1. Mn [R-3m, #166], -1% isotropic strain within the (0001) plane: HSE06 (remark: without LO-TO splitting) maximum zone-center phonon frequency (no LO-TO splitting) 282 cm^-1